DFT results

When the ligand transfer F* + SiF3Cl → Cl* + SiF4, which hands Cl to a top Ga atom (originally bonded to 3 F and 2 O) on fluorinated beta-Ga₂O₃(010), 11.6 F/nm² (1.37 nm² surface cell) is calculated with r2SCAN+rVV10 (remark: the surface is metastable, as it has a lower form), the Bader charge of the reacting Ga atom at the transition state is 2.06 e, the Bader charge of the reacting F atom at the transition state is -0.85 e, the Bader charge of the reacting Si atom at the transition state is 3.35 e and the Bader charge of the reacting Cl atom at the transition state is -0.62 e.